Task: estimate the r2SCAN meta-GGA result for C14 Laves phase Na₂Ba (P6₃/mmc, no. 194).
Answer: density 2.15 g cm⁻³, energy above the convex hull of competing phases -4 meV/atom, energy of cohesion 1.42 eV atom⁻¹ and electronic DOS g(EF) 0.70 per eV per atom

Task: estimate the r²SCAN+rVV10 result for a (1 1 0) slab of BaPbCl₂F₂ (P4mm, no. 99).
Answer: γ_surf 0.54 J m-2